Simulation summary

Calculations on the (213̄1) twin boundary in hcp Ru with Ti solute (0.93 nm² per solute atom) with GGA-PBEsol (remark: the same calculation in r2SCAN missed its lab check) yield a min E_seg vs. substitutional solute in bulk Ru (E_seg < 0: segregation favored) of -0.53 eV.